DFT results

| Compound | Symmetry | Method | Remark | Calculated E_g [eV] |
|---|---|---|---|---|
| Pr7AlBr12 | R-3 | hybrid DFT (HSE06) | 4f levels left out | 0.00 |